Computed values

At the r²SCAN level, the Ga₅Ni₂La(121) surface in Immm (NSP calculation) shows a work function Φ of 4.1 eV. According to r²SCAN, the (131) surface of Hf3IrN in Cmcm has a γ_surf of 2.2 J/m^2.